Calculated properties

gallium monoarsenide (GaAs), cadmium substitutional on gallium, charge -1 by HSE06 -> Cd–As distance to the 4 nearest As neighbors 2.57 Å, spring constant along the Cd–As axis for each of the 4 nearest As atoms 5.7 eV/Å²